orthorhombic BMo3 [Cmcm], (010) face; DFT-r2SCAN; γ_surf 2.92 J/m^2
orthorhombic BiLa3Te2 [Cmmm], (010) face; DFT-r2SCAN; γ_surf 0.46 J/m^2
orthorhombic AsKLi2 [Pmmn], (010) face; r2SCAN+rVV10; γ_surf 0.49 J/m^2
Sc2Ni [Fd-3m], (100) surface, no spin; r2SCAN+rVV10; γ_surf 1.75 J/m^2
monoclinic As3Cd2Ge2P [C2], (101) face; DFT-r2SCAN; γ_surf 0.62 J/m^2
rock-salt lead polonide, (311) face; DFT-r2SCAN; γ_surf 0.28 J/m^2
rhombohedral Pb2STe [R-3m], (01-12) face; DFT-r2SCAN; γ_surf 0.29 J/m^2
tetragonal In3Tm2 [P4/m], (310) face; DFT-r2SCAN; γ_surf 0.96 J/m^2
hexagonal Au3LaSi2 [P6/mmm], (10-11) face; DFT-r2SCAN (remark: perhaps lowered by a distortion); γ_surf 0.73 J/m^2
Ag4Zn3 [I4/mmm], (103) surface; DFT-r2SCAN; γ_surf 1.03 J/m^2
ScIn [P4/mmm], (110) surface; DFT-r2SCAN; γ_surf 1.09 J/m^2
orthorhombic In2PdSr [Cmcm], (112) face; r2SCAN+rVV10; γ_surf 0.95 J/m^2